Calculated properties

We ran PET-OMat-S (machine-learned potential) on YAuSi (space group P-62m) (remark: without LO-TO splitting) and found that its highest optical phonon frequency at Γ is 281 cm^-1.
We ran MS-PBEl on MgZr2N (space group R-3m) and found that its mean density of states in a window of roughly ±0.2 eV centred on EF is 0.693 states/eV per atom and its Fermi-surface average of vF is 3.157 10⁵ m/s.
When CrZr5 (space group Cmmm) is calculated with LDA, the magnetization M is 0.25 μ_B/atom.
When ordered Mg0.75Zn0.25O (space group P-6m2) (+2% strain applied along the [11-20] axis) is calculated with r2SCANh, the theoretical bandgap is 3.85 eV.
When La3ZnIn2 (space group P4/mmm) (+2.25% biaxial strain in the (001) plane) is calculated with WC, the mean density of states in a window of roughly ±0.2 eV centred on EF is 0.889 states/eV per atom, the energy relative to the unstrained structure is 4.981 meV/atom and the mean biaxial stress (tension positive) is 1.180 GPa.
We ran GGA-PBEsol on Bi2Mg2Sr (space group P-3m1) and found that its incompressibility is 37 GPa.
When MoZrC (space group P31m) is calculated with GGA-PBEsol (remark: doubtful), the phonon contribution to the basal-plane electrical resistivity at 300 K is 98.90 μΩ cm, the phonon contribution to the c-axis resistivity at 300 K is 102.0 μΩ cm, the λep is 0.376 and the electron mean free path (EMFP) at 300 K is 3.537 nm.
We ran r2SCAN+SOC on NbLuS4 (space group C2/c) (remark: doubtful: it includes the strain energy of another functional's geometry) and found that its enthalpy of formation is -1.50 eV/atom.
When Al2ScYN4 (space group R3m) (biaxially strained by -2.4% in the (10-10) plane, cell otherwise fixed) is calculated with SevenNet-0 (machine-learned potential), the energy relative to the unstrained structure is 22.52 meV/atom and the mean biaxial stress (tension positive) is -14.29 GPa.
When LiCo2Si (space group Fm-3m) is calculated with HISS (remark: without LO-TO splitting), the highest optical phonon frequency at Γ is 581 cm^-1.
We ran HISS on NiCoPd2Ca2P4 (space group C222) and found that its V/N is 15.6 Å3/atom.
We ran PET-MAD-S 1.6 (machine-learned potential) on Ag3TaSe2Te2 (space group Cmm2) and found that its modulus of rigidity (Hill average) is 9.92 GPa, its E_VRH is 25.35 GPa, its Hill-averaged Poisson ratio is 0.278, its longitudinal acoustic velocity (polycrystalline average) is 2.325 km s⁻¹, its shear sound speed (polycrystalline) is 1.290 km s⁻¹ and its Debye temperature from elastic constants is 134.8 K.